Simulation summary

Calculations on ordered Ga$_{0.5}$Al$_{0.5}$N in P3m1 (P3m1 chemical order, 17% hetero-pairs) with PBE yield a total energy with respect to the P3m1 configuration with 33% unlike-atom pairs of -0.877 meV atom⁻¹.
Calculations on ordered Mg$_{0.5}$Zn$_{0.5}$O in P3m1 (P3m1 chemical order, 50% hetero-pairs) with r²SCAN0 (remark: doubtful: it includes the strain energy of another functional's geometry) yield a total energy with respect to the P3m1 configuration with 33% unlike-atom pairs of -1.962 meV atom⁻¹.